| Formula | Symmetry | System | Theory | Work function [eV] |
|---|---|---|---|---|
| CuTiSb(001) slab | I4/mmm, tetragonal | 6.7 Å film | LDA | 3.97 |
| VNaF₄(001) slab | P2₁/c, monoclinic | 11.0 Å film | GGA-PBEsol | 4.05 |
| Sn₂Au₃Sr(100) slab | C2/m, monoclinic | 8.3 Å film | GGA-PBEsol | 4.00 |
| HfTaB4 | P6/mmm | (11-20) surface, 4.7 Å film | rMS-RPBEl | 4.53 |
| Ta2NbSiC4 | P3m1 | (11-20) surface, 6.6 Å film | r²SCAN | 4.06 |
| In₂Ir(101) slab | I4/mcm, tetragonal | 6.4 Å film | HSE03+SOC | 4.50 |
| AlMo₂Ti(110) slab | F4̄3m, cubic | 8.8 Å film | HSE | 4.52 |
| Cr₈W(110) slab | I4/mmm, tetragonal | 18.2 Å film | GGA-PBEsol | 4.87 |